First-principles data

| Compound | Symmetry | System | Theory | Remark | Result |
|---|---|---|---|---|---|
| trigonal scandium telluride Sc5Te3 | P-31m, No. 162 | lutetium dopant on a scandium site (Lu_Sc) (5-fold site), 1 in 30 | GGA-PBEsol | - | substitution energy 0.1 eV |
| Mg3Au2Ag2 | R-3m | (10-11) surface, 11.7 Å film | r²SCAN+SOC | - | E_vac − E_F 3.7 eV |
| cubic intermetallic Y2IrRh | Fm-3m, No. 225 | palladium dopant on an iridium site (Pd_Ir), 1 in 8 | r²SCAN | - | substitution energy 0.0 eV |
| Ta8Nb2C5 | P-1 | Hf substituting for Ta (site 1 of 4), 1 in 16 | GGA-PBEsol | - | substitution energy 0.0 eV |
| rhombohedral zirconium titanium sulfide Zr3TiS8 | R-3m, No. 166 | free-standing 2D crystal, 1 layer | HSE06+D3 | - | computed VBM–CBM gap 1.5 eV |
| trigonal lithium silver iodide Li5AgI6 | P31m, No. 157 | - | HSE06@PBE | - | computed VBM–CBM gap 4.6 eV |
| (110)-oriented tetragonal intermetallic MnFe2PdNi2 surface | P4/mmm, No. 123 | 7.4 Å film | HSE | - | computed VBM–CBM gap 0.0 eV |
| tetragonal intermetallic TaV2W3 | P4/mmm, No. 123 | neutral vacant vanadium site (Va_V), 24-atom cell, from the pure elements | PET-OMAD-S (machine-learned potential) | - | formation energy 4.1 eV |
| (010)-oriented monoclinic Ge3Se4 surface | C2/m, No. 12 | 7.4 Å film | r²SCAN | - | computed VBM–CBM gap 0.7 eV |
| monoclinic yttrium carbide YC | C2/m, No. 12 | - | GGA-PBEsol | - | DOS near E_F (about ±0.2 eV) 0.573 states/eV per atom |
| (11-20)-oriented rhombohedral intermetallic Sc4Ag2ZnGa surface | R-3m, No. 166 | 7.1 Å film | SOGGA | - | E_vac − E_F 3.8 eV |
| La2Co3Ir | R-3m | - | PBEsol+DMFT | - | largest long-lived d-shell local moment in the paramagnetic state 0.453 μ_B; maximum short-time (τ = 0) d-shell moment 1.528 μ_B; m*/m_band 1.695 |
| monoclinic barium uranium telluride BaUTe4 | C2/m, No. 12 | - | GGA-PBEsol | doubtful: the k-mesh, or the interpolation on it, may be too coarse | total magnetic moment per atom 0.3 Bohr magnetons per atom |
| (100)-oriented monoclinic Pb3SSeTe surface | C2/m, No. 12 | 6.5 Å film | MS-B86bl | - | valence band maximum below the vacuum level 4.2 eV |
| hexagonal tantalum bismuth sulfide Ta3Bi2S6 | P63/mcm, No. 193 | iron dopant on a bismuth site (Fe_Bi), 1 in 8 | r²SCAN | - | DOS near E_F (about ±0.4 eV) 0.337 states/eV per atom; DOS spin polarization near E_F -5.16 %; total magnetization of the cell 2.316 μ_B; largest local spin magnetic moment μ_spin 2.566 μ_B |
| tetragonal barium iridium rhodium silicide BaIrRhSi2 | I-4m2, No. 119 | - | r²SCAN | - | unit-cell parameter a 4.117 Å; c lattice constant 12.14 Å; D_calc 7.883 g/cc; average nearest-neighbor distance ⟨d_NN⟩ 2.585 Å; shortest interatomic contact 2.367 Å |
| tetragonal intermetallic NiAg2Al4 | I4mm, No. 107 | - | r²SCAN | - | DOS near E_F (about ±0.4 eV) 0.367 states/eV per atom |
| TaMo5 | P-3m1 | (11-20) surface, 6.7 Å film | r²SCAN | - | average nearest-neighbor distance ⟨d_NN⟩ 2.681 Å; film thickness measured between the outermost atomic centers 4.518 Å; shortest interatomic contact 2.645 Å |
| VZnGa2 | - | (100) film, about 9 Å thick | PBEsol+DMFT | - | largest long-lived d-shell local moment in the paramagnetic state 2.402 μ_B; maximum short-time (τ = 0) d-shell moment 2.945 μ_B |
| monoclinic hafnium vanadium telluride Hf2VTe6 | C2/m, No. 12 | - | r²SCAN+D3(BJ) | doubtful: it includes the strain energy of another functional's geometry | formation enthalpy -0.7 eV atom⁻¹ |
| M'-type YTaO4 | - | sodium dopant on a tantalum site (Na_Ta), 25% Na | r²SCAN | - | total magnetization of the cell 4 μ_B; largest local spin magnetic moment μ_spin 0.790 μ_B |
| tetragonal intermetallic BaGa4Al3 | P4/mmm, No. 123 | - | GGA-PBEsol | - | C33 128.1 GPa; C44 44.59 GPa; Voigt-Reuss-Hill Poisson ratio ν_VRH 0.246 |
| monoclinic strontium bismuth oxide SrBi2O4 | C2/m, No. 12 | ruthenium dopant on a bismuth site (Ru_Bi) (site 2 of 2), 1 in 8 | DFT-LDA | - | total magnetization of the cell 0.999 μ_B; largest local spin magnetic moment μ_spin 0.682 μ_B |
| hexagonal intermetallic Sc3NiAl5 | P-62m, No. 189 | - | r²SCAN | - | volume 18 Å³/atom |